Calculated properties

vitreous SrTiO₃, reaction Sr-O + HF → Sr-F + H-O of one molecule with one Sr-O bond, at one 2.66 Å bond picked as typical, with the attacked Sr bonded to 6 O, and the leaving O to 1 Ti and 3 Sr at angles of 96°, 98° and 107° to the bond / PBE0-D3(BJ) on r2SCAN+rVV10 geometries (remark: a learned potential made the glass) / calculated band gap at Γ of the host cell before the molecule is added: 5.25 eV
gaseous SnCl3(NiPr2), name: trichloro(diisopropylamido)tin / binary-encounter-Bethe (BEB) theory on G0W0 levels//ωB97X-D3(BJ) (remark: not checked against measurements) / total ionisation cross section σ_ion for 10 eV electrons: 0.159 Å² / total ionisation cross section σ_ion for 12 eV electrons: 0.583 Å² / total ionisation cross section σ_ion for 15 eV electrons: 4.06 Å² / total ionisation cross section σ_ion for 20 eV electrons: 11.9 Å² / total ionisation cross section σ_ion for 30 eV electrons: 22.8 Å² / total ionisation cross section σ_ion for 50 eV electrons: 31.5 Å²
diamond cubic Si [Fd-3m], Zn on Si's site next to interstitial Ni, charge 0, spin 1, about C3v symmetry, nucleus: Ni with 1 Zn at 2.30 Å and 6 Si at 2.48 to 2.59 Å, part of the defect and with the most spin / DD-PBE0 on HSE06 geometries (remark: the ground state is unsure) / local spin population from Voronoi analysis: 0.614 electrons
O vacancy with added N near the interface of monoclinic HfO₂(001) on amorphous SiO₂, 1.5 Å into the monoclinic HfO2 from interface 1 / HSE06 (remark: one site in one model; this method missed its lab check) / isotropic N-14 hyperfine coupling constant of the atom with the largest spin density, charge state +4: 38.3 MHz
dissociation step *Ru(CO)₅ → *Ru(CO)₄ + *CO on O/Ru(0001) with 5.0 O atoms per nm² already on the surface, 1.59 nm² cell / harmonic transition-state theory on rev-vdW-DF2 (remark: this method missed its lab check on clean surfaces' barriers; may be too fast, as any rise to the separated fragments isn't counted) / decadic logarithm of the reactive sticking coefficient at 300 °C in the absence of blocking by the layer: 0.0
Mo1 N1 [#62], niobium atom occupying a molybdenum lattice site (Nb_Mo) / RPBE on r2SCAN geometries (remark: not checked against measurements; the perfect host can distort, which makes this less sure) / Nb impurity formation energy, referenced to bulk Nb and bulk Mo: -1.17 eV
amorphous InGaZnO_x (In/Ga/Zn molar ratio 2/3/1), O atom (bonded to 1 In and 2 Ga; 3.02 Å from the defect) at interstitial H (charge +1; as a hydroxyl; nearest metals Zn at 2.5 Å, Ga at 2.6 Å, In at 2.6 Å, In at 2.7 Å and In at 2.7 Å) / HSE06 on r2SCAN geometries (remark: such values missed their lab check; a learned potential made the glass) / ¹⁷O C_Q: 6.17 MHz
Al3 Cu2 [#164], free-standing (101̄0) slab, 0.78 nm thick,, 7 atomic layers, both faces Al-terminated / r2SCAN / relaxed interlayer distance between layers 1 and 2 from the top: 1.180 Å / relaxed interlayer distance between layers 2 and 3 from the top: 1.237 Å / relaxed interlayer distance between layers 3 and 4 from the top: 1.210 Å
Al4Sb3As [P-43m], Ge on Al's site, an ordered alloy / HSE06 (remark: a lower state may be missing; a charge may not be stable; this method missed its lab check on levels) / zero-phonon line (ZPL) for hole capture at q = 0: 1.20 eV / structural relaxation energy after a defect of charge 0 captures a hole: 0.16 eV / avg. phonon energy (h⁺ capture at q = 0): 26 meV / HR factor S, lower limit (h⁺ capture, charge state 0): 6.1 / classical activation energy for non-radiative capture of a hole by the defect with charge 0: 1.76 eV / vertical emission energy for radiative hole capture by the 0 state: 1.05 eV
gas-phase abstraction Ru(PhEt)(chd) + F → Ru(cyclo[C(CH2CH2)CHCHCHCHCH])(chd) + HF, PhEt: ethylbenzene, chd: 1,3-cyclohexadiene / transition-state theory with Eckart tunneling on ωB97M-V//ωB97X-D3(BJ) (remark: not checked against measurements; in ωB97M-V at 300 °C it's limited by collisions, so only an upper bound; overstated, as the saddle lies below the reactants) / log10 P_rxn (per collision, T = 100 °C, high-pressure limit): 0.0 / log10 P_rxn (per collision, T = 200 °C, high-pressure limit): 0.0 / log10 P_rxn (per collision, T = 300 °C, high-pressure limit): 0.0 / log10 P_rxn (per collision, T = 400 °C, high-pressure limit): 0.0
the gas-phase dissociative ionization e⁻ + Mg(NHMe)(NEtMe) → Mg(NEtMe) + NHMe⁺ (rearranged) + 2 e⁻ / CCSD(T)//ωB97X-D3(BJ) (remark: not checked against measurements) / thermodynamic energy threshold E_thr at 0 K: 9.22 eV
β-Si3N4 [P63/m], B on Si's site next to Hf on Si's site, in its lowest form at each charge / HSE06 (remark: the supercell may bias an open shell's anisotropy; not checked against measurements) / minimum principal component of the elastic dipole tensor for q = 0 (positive = expansive): 0.9 eV / middle principal value of the elastic dipole tensor P_ij at q = 0 (positive = expands the crystal): 4.9 eV / maximum eigenvalue of the elastic dipole tensor P_ij for q = 0 (positive = expansive): 14.4 eV